{"compound": "β-Ti3Au", "space_group": "Pm-3n, #223", "system": "point defect Ag_Au, substituted fraction x = 1/8", "method": "LDA", "remark": "doubtful: it includes the strain energy of another functional's geometry", "substitution energy E_sub [eV]": 1.54}
{"compound": "Mo7W", "space_group": "Im-3m", "system": "neutral Mo vacancy (next to 8 Mo), 32-atom cell, Mo-rich", "method": "rSCAN", "remark": "doubtful: it includes the strain energy of another functional's geometry", "formation enthalpy [eV]": 2.76}
{"compound": "Ti2SO", "space_group": "Imm2, #44", "method": "PBEsol", "formation energy from the elements [eV per atom]": -1.88}
{"compound": "IrO2 (iridium oxide)", "space_group": "P42/mnm, #136", "method": "PBE", "density of states N(E) averaged over approximately E_F ± 0.4 eV [states/eV per atom]": 0.494}
{"compound": "In2Ga4P3As3", "space_group": "Cm", "method": "r2SCAN", "average electron effective mass [m_0]": 0.10}
{"compound": "Mg2ZnO3", "space_group": "P-3m1, #164", "system": "point defect Cu_Zn, substituted fraction x = 1/6", "method": "r2SCAN+D3(BJ)-ATM", "remark": "doubtful: it includes the strain energy of another functional's geometry", "substitution energy E_sub [eV]": 2.13}
{"compound": "GeSiO4", "space_group": "P21/c, #14", "system": "(010) facet, 8.6 Å thin film", "method": "PBEsol", "surface energy [J m⁻²]": 1.16}
{"compound": "NbO (niobium monoxide)", "space_group": "Pm-3m, #221", "system": "neutral point defect v_Nb, 24-atom simulation cell", "method": "r2SCAN", "density of states N(E) averaged over approximately E_F ± 0.4 eV [states/eV per atom]": 0.333}